First-principles data

Formula & Space group & Theory & Heat of formation [eV/atom] & measured \\
\hline
Co$_2$FeAu$_3$O$_6$ (cobalt iron gold oxide) & C2/m, #12 & r²SCAN+U & -0.9 & - \\
Ti2B2C & R-3m & r2SCAN & -1.1 & - \\
CsTaI$_6$ (cesium tantalum iodide) & C2/c, #15 & r²SCAN+rVV10 & -0.9 & - \\
SSe$_3$ & P3$_1$21, #152 & r2SCAN & 0.0 & - \\
full-Heusler AuBa$_2$Sb & - & r²SCAN+rVV10 & -1.1 & - \\
CsFeO$_4$ (cesium iron oxide) & Pnma, #62 & r²SCAN+U & -0.9 & - \\
Li$_5$Ir$_4$F (lithium iridium fluoride) & P2/m, #10 & r²SCAN+rVV10 & -0.6 & - \\
LaAgCd$_{10}$ intermetallic & I4$_1$/amd, #141 & r2SCAN & -0.2 & - \\
HgS (mercury sulfide) & Pnma, #62 & r2SCAN & -0.2 & HgS (P3121): formation enthalpy = -58.2 kJ/mol (298 K, red form) \\
LuNaO$_8$Si$_2$Sr$_2$ & P2$_1$/c, #14 & r2SCAN & -3.2 & - \\
Ba9Cd4Sb8Te & Pbam & r²SCANh & -1.2 & - \\
AgMn$_2$InSe$_4$ (silver manganese indium selenide) & I$\bar{4}$, #82 & r²SCAN+rVV10 & -0.7 & - \\